Calculated properties

GGA-PBEsol run on InAl2NAs2 in No. 8, at 8 GPa (remark: without LO-TO splitting) finished: top zone-centre optical mode = 681 cm-1
PET-MAD-S 1.6 (machine-learned potential) run on ZrIn3 in No. 139, +1.2% biaxial strain in the (001) plane finished: mean atomic volume = 23 A^3/atom
GGA-PBEsol run on ZrAuZn2 in No. 225, on the lattice of TiAuZn2 finished: ρ(300 K) = 34 uOhm cm
HISS run on BaSrSnS4 in No. 40 finished: calculated electronic band gap = 4.2 eV